First-principles data

Compound, Symmetry, System, Method, Result
tetragonal Cu2InMnSe4, No. 121, "substitutional cobalt impurity at the manganese site, substituted fraction x = 1/4", DFT-r2SCAN, DOS within ~0.4 eV of E_F 0.417 states/eV per atom; near-E_F spin polarization 51.68 %; total spin moment m_s of the cell 14.04 μB; highest spin magnetic moment among all atomic sites 4.234 μB
hexagonal MgYAu2, No. 194, "substitutional silver impurity at the magnesium site, substituted fraction x = 1/8", DFT-HSE06, DOS within ~0.4 eV of E_F 0.452 states/eV per atom
KHg4As3, P4/mmm, -, DFT-r2SCAN, DOS within ~0.4 eV of E_F 0.305 states/eV per atom
φ-AgIn2, No. 140, -, r2SCAN+D3(BJ), DOS within ~0.4 eV of E_F 0.370 states/eV per atom